DFT-PBEsol predicts that monoclinic In3Ag2NaS6 (C2/m, monoclinic) has a polycrystalline P-wave velocity of 4.373 km/s, a transverse sound velocity vt of the polycrystalline aggregate of 2.200 km/s and an elastic-constant Debye temperature TD of 272.4 K. DFT-r2SCAN predicts that monoclinic Ga2Al2AsPSb2 (Pm, monoclinic) has a polycrystalline P-wave velocity of 5.143 km/s, a transverse sound velocity vt of the polycrystalline aggregate of 2.977 km/s and an elastic-constant Debye temperature TD of 335.2 K. DFT-PBEsol predicts that Sn2SiGeO8 (Immm) has a polycrystalline P-wave velocity of 7.790 km/s, a transverse sound velocity vt of the polycrystalline aggregate of 4.289 km/s and an elastic-constant Debye temperature TD of 652.7 K. Experiment gives Si (Fd-3m) a longitudinal speed of sound of 9 km/s (anisotropic), a transverse speed of sound of 5.35 km/s (298 K, isotropic average from elastic moduli) and a Debye temperature of 640 K (bulk value). GFN1-xTB (tight binding) predicts that diamond cubic Si has a polycrystalline P-wave velocity of 8.320 km/s, a transverse sound velocity vt of the polycrystalline aggregate of 4.712 km/s and an elastic-constant Debye temperature TD of 556.9 K. DFT-PBE predicts that orthorhombic Au2Na4SbAs (Amm2, orthorhombic) has a polycrystalline P-wave velocity of 2.831 km/s, a transverse sound velocity vt of the polycrystalline aggregate of 1.548 km/s and an elastic-constant Debye temperature TD of 176.0 K. MACE-MPA-0 (machine-learned potential) gives RuCoZnGe (F-43m) a polycrystalline P-wave velocity of 5.402 km/s, a transverse sound velocity vt of the polycrystalline aggregate of 2.632 km/s and an elastic-constant Debye temperature TD of 374.7 K. DFT-PBEsol predicts that Hf3ZrN4 (Pm-3m) has a polycrystalline P-wave velocity of 6.407 km/s, a transverse sound velocity vt of the polycrystalline aggregate of 3.692 km/s and an elastic-constant Debye temperature TD of 540.8 K. DFT-PBE gives monoclinic Sb4SeSTe4 (Pm, monoclinic) a polycrystalline P-wave velocity of 2.115 km/s, a transverse sound velocity vt of the polycrystalline aggregate of 1.253 km/s and an elastic-constant Debye temperature TD of 128.8 K. SevenNet-0+D3(BJ) (machine-learned potential) predicts that monoclinic Al2In4N4AsP (Cm, monoclinic) has a polycrystalline P-wave velocity of 4.725 km/s, a transverse sound velocity vt of the polycrystalline aggregate of 2.177 km/s and an elastic-constant Debye temperature TD of 282.4 K. DFT-PBEsol predicts that orthorhombic Al3Ga2P2As3 (Imm2, orthorhombic) has a polycrystalline P-wave velocity of 5.915 km/s, a transverse sound velocity vt of the polycrystalline aggregate of 3.361 km/s and an elastic-constant Debye temperature TD of 398.3 K. In the lab, GaSb (F-43m) shows a longitudinal speed of sound of 4.26 km/s (298 K), a transverse speed of sound of 2.52 km/s and a Debye temperature of 265 K. PBE+D3 predicts that zinc-blende GaSb (F-43m) has a polycrystalline P-wave velocity of 3.993 km/s, a transverse sound velocity vt of the polycrystalline aggregate of 2.284 km/s and an elastic-constant Debye temperature TD of 243.8 K. PET-MAD-S 1.6 (machine-learned potential) predicts that orthorhombic AlGa2InSb4 (Ima2, orthorhombic) has a polycrystalline P-wave velocity of 3.903 km/s, a transverse sound velocity vt of the polycrystalline aggregate of 2.176 km/s and an elastic-constant Debye temperature TD of 230.8 K. PBE+D3(BJ) gives cubic Si3As4 (P-43m, cubic) a polycrystalline P-wave velocity of 5.303 km/s, a transverse sound velocity vt of the polycrystalline aggregate of 3.146 km/s and an elastic-constant Debye temperature TD of 375.4 K. PET-OMAD-S (machine-learned potential) predicts that A15 Nb3Pt (Pm-3n) has a polycrystalline P-wave velocity of 5.061 km/s, a transverse sound velocity vt of the polycrystalline aggregate of 2.547 km/s and an elastic-constant Debye temperature TD of 331.4 K. Measurements on BN (F-43m) find a longitudinal speed of sound of 16420 m/s (zincblende, orientational average, from measured elastic moduli), a transverse speed of sound of 11200 m/s (zinc blende, orientational average, inelastic X-ray scattering) and a Debye temperature of 1700 K (zincblende, derived from infrared spectrum, infrared spectroscopy). PET-OMAD-S+D3(BJ) (machine-learned potential) predicts that c-BN has a polycrystalline P-wave velocity of 15.26 km/s, a transverse sound velocity vt of the polycrystalline aggregate of 9.808 km/s and an elastic-constant Debye temperature TD of 1786 K. DFT-PBE gives vacancy-ordered double perovskite SnRb2Cl6 a polycrystalline P-wave velocity of 2.395 km/s, a transverse sound velocity vt of the polycrystalline aggregate of 1.319 km/s and an elastic-constant Debye temperature TD of 138.5 K.